Q: What does r2SCAN+rVV10 give for Zn2SbBF4 in Pna21?
A: The theoretical EP at the smallest direct gap is 0.00 eV.

Task: estimate the DFT (r2SCAN) result for LiCa3NbN4 in I41/a.
Answer: theoretical EP at the smallest direct gap 0.27 eV

Q: What does r2SCAN+rVV10 give for LiBeCl3 in C2/m (gap: HSE06, wavelength: 589, thickness: 500)?
A: The theoretical EP at the smallest direct gap is 0.00 eV.

Q: What does r2SCAN+rVV10 give for SnAs2Te3I2 in R-3m?
A: The theoretical EP at the smallest direct gap is 0.63 eV.